Cs2HgOBr2 in C2/m, monoclinic
functional: r2SCAN+rVV10
volumetric mass density: 5.42 g cm⁻³
energy above the convex hull of competing phases: 48 meV/atom
cohesive energy: 2.83 eV per atom

Cs2NiF6 in Fm-3m, cubic
functional: DFT (PBE)
ΔHf: -2.24 eV per atom

CsScCl3 in P6_3/mmc, hexagonal
functional: r2SCAN meta-GGA
volumetric mass density: 3.26 g cm⁻³
energy above the convex hull of competing phases: 9 meV/atom
cohesive energy: 4.02 eV per atom

MgInGaTe4 in I-4, tetragonal
functional: HSEsol
volume: 32.7 Å^3/atom

LaIrPtSi2 in P4/nmm, tetragonal
functional: r2SCAN meta-GGA
volume: 17.9 Å^3/atom

CaMn4O8 in C2/m, monoclinic
functional: r2SCANh
volume: 12.8 Å^3/atom

RbAg2VS4 in P-42m, tetragonal
functional: DFT (PBE)
calculated Eg^dir: 0.93 eV

HfNbSnB in P6_3mc, hexagonal
functional: DFT (PBE)
volume: 17.6 Å^3/atom

SrNd2Se4 in I-42d, tetragonal
functional: r2SCAN+rVV10
shear modulus: 37 GPa
E: 92 GPa

CaCoIr in Imma, orthorhombic
functional: r2SCAN meta-GGA
volume: 16.9 Å^3/atom

Mn3Fe2O2F8 in Pbcn, orthorhombic
functional: r2SCAN+U
maximum atomic magnetic moment μ_max: 4.23 μ_B
Js: 0.00 T
energy change from FM to the most stable non-FM ordering: -108 meV per magnetic atom

defect pyrochlore TlNbO3
functional: r2SCAN+rVV10
magnetic moment: 0.00 μ_B/atom

L10-ordered MnIr
functional: DFT (PBE)
volumetric mass density: 15.33 g cm⁻³
energy above the convex hull of competing phases: -156 meV/atom
cohesive energy: 5.94 eV per atom
D(EF): 0.43 per eV per atom

Cs2KMgCl5 in Pmm2
functional: r2SCAN+rVV10
calculated energy band gap: 5.30 eV

CsK2AgO2 in I4/mmm, tetragonal
functional: HSE06 hybrid DFT
calculated energy band gap: 2.76 eV

NiMn2(BO3)2 in Pnnm, orthorhombic
functional: r2SCAN+U
volumetric mass density: 4.26 g cm⁻³